DFT results

| compound | space group | system | functional | remark | conduction band minimum below the vacuum level [eV] |
|---|---|---|---|---|---|
| SnPo(110) surface | F-43m, no. 216 | film thickness 10.2 Å | HSE12 | doubtful: this k-mesh is coarse for a metal | 4.05 |
| Ga3AlAs4(11-20) surface | P3m1, no. 156 | film thickness 6.0 Å | PBEsol | - | 4.55 |
| ZnMoF6 | - | Nb replacing Mo (Nb_{Mo}) in a sheet, substitution level 1/4 | HSE06 | - | 5.90 |
| Ga2AlAs3(10-10) surface | P31m, no. 157 | film thickness 18.0 Å | GAM | - | 3.71 |